Simulation summary

DFT-HSE06 predicts that a Si atom (bonded to 3 O at 1.66 to 1.70 Å and 1 Si at 2.39 Å; 1.5 Å from the defect's centre; 1.9 Å into the amorphous SiO2 from the interface) at an O vacancy (charge 0; 3.1 Å into the amorphous SiO2 from the interface) in a stack of SiO2 on 4H-SiC(11-20) (remark: one small model of the interface) has a ground-state IAO charge of Si of 1.29 e.